Calculated properties

formula & symmetry & case & functional & remark & Au self-force constant along the softest principal axis [eV/Å²] & intermediate principal value of the onsite force-constant tensor Φii of the gold atom [eV/Å²] & maximum principal value of the onsite force-constant tensor Φii of the gold atom [eV/Å²] \\
\hline
zinc-blende GaAs & F-43m & Au on Ga's site, neutral, 2 unpaired electrons & r2SCAN & rough, as its electronic state depends on the k-points; sensitive to a small gap between the defect's levels & 5.6 & 5.6 & 8.1 \\